compound & case & method & remark & ΔETS relative to the clean surface (gas-phase reference for both) [eV] \\
\hline
elementary step HCOOH* → HCOO* + H* on the Ru(0001) surface precovered by 1.9 chd nm⁻² & 1.59 nm² cell, chd: 1,3-cyclohexadiene & optB88-vdW//rev-vdW-DF2 & the same calculation in rev-vdW-DF2 missed its lab check on clean surfaces' barriers; the clean surface's cell may differ in width & -0.16 \\
dissociation of one (CH3)3CN ligand from adsorbed Mo((CH3)3CN)2(N(CH3)2)2, giving Mo((CH3)3CN)(N(CH3)2)2* and (CH3)3CN*, on Mo(110) at a CO precoverage of 9.1 nm⁻² & in-plane cell area 1.75 nm² & r²SCAN+rVV10//rev-vdW-DF2 & the same calculation in rev-vdW-DF2 missed its lab check on clean surfaces' barriers; the barrier may be far too high, as the path may not begin at the reactant's lowest pose; the layer rearranges into a higher form than its reference, and a lower one may exist; only an estimate, as no saddle converged; it binds differently on the clean surface & 6.27 \\
O–O bond cleavage (O2* → 2 O*) on Rh(211) at a Cp precoverage of 1.7 per nm² & in-plane cell area 1.78 nm² & optB88-vdW//rev-vdW-DF2 & the same calculation in rev-vdW-DF2 missed its lab check on clean surfaces' barriers; the search may have missed a lower arrangement of the layer; the clean surface's value is doubtful; the clean surface's cell may differ in width & -0.21 \\